Simulation summary

crystal	system	theory	remark	result
amorphous Al2O3 on amorphous InGaZn4O7	Zn atom (bonded to 3 O at 2.00 to 2.05 Å and 1 Zn at 2.78 Å; 1.7 Å from the defect's centre; 1.4 Å into the amorphous InGaZn4O7 from the interface) at an O vacancy (charge 0; 2.2 Å into the amorphous InGaZn4O7 from the interface) in a stack	PBEsol ΔSCF on HSE06 geometries	atoms' shifts narrowly missed their lab check; one small model of the interface	Zn 2p core-level shift with respect to the mean binding energy in the interior of a-InGaZn$_{4}$O$_{7}$ without the defect 0.44 eV; Zn 2p core-level shift in the initial-state approximation, relative to the average for atoms inside the amorphous InGaZn$_{4}$O$_{7}$ in the absence of the defect 0.93 eV; Zn 2p CLS, screening part (ref. mean line inside defect-free a-InGaZn$_{4}$O$_{7}$) -0.49 eV
threefold-coordinated Ga atom with one dangling bond and three N neighbours, near the interface between HfO$_{2}$ and GaN(0001)	0.7 Å into the GaN from interface 1, the Ga face, (0001), of GaN against HfO2, total charge 0, reaction: Ga• + HF → Ga-F + H	HISS	one path at one site in one model; the released atom ends up bonded, not free; not checked against measurements	E$_{a}$ (forward) 0.73 eV